ilmenite CdSnO3 | vdW-DF2 (remark: doubtful: it includes the strain energy of another functional's geometry) | ΔHf -1.46 eV/atom
CsRbTl2Cl6 (space group F-43m) | PBEsol+D3 (remark: doubtful: it includes the strain energy of another functional's geometry) | ΔHf -1.60 eV/atom
CdGeSe2 (space group R3m, #160) | LDA (remark: doubtful: it includes the strain energy of another functional's geometry) | ΔHf -0.14 eV/atom
Cu3TaSe4 (space group P-43m, #215) | GGA-PBEsol | ΔHf -0.48 eV/atom
SnGe2Si21 (space group Cmm2, #35) | PET-MAD-S 1.6 (machine-learned potential) | ΔHf 0.14 eV/atom
Th2SiGeO8 (space group I-4m2, #119) | r²SCAN+D3(BJ) | ΔHf -3.35 eV/atom
Y2In (space group P6_3/mmc, #194) | GGA-PBEsol | ΔHf -0.43 eV/atom
ScAlN2 (space group Cm, #8) | rev-vdW-DF2 (remark: doubtful: it includes the strain energy of another functional's geometry) | ΔHf -1.69 eV/atom
Bi3SbSe3Te3 (space group Cm, #8) | PET-MAD-S 1.6+D3(BJ) (machine-learned potential) | ΔHf -0.30 eV/atom
Ti2SiGe (space group C2/m) | GGA-PBEsol | ΔHf -0.57 eV/atom
SnCO4 (space group I-4, #82) | PBE+D3 (remark: doubtful: it includes the strain energy of another functional's geometry) | ΔHf -1.10 eV/atom
BaPbZrSnO6 (space group F-43m) | WC | ΔHf -2.43 eV/atom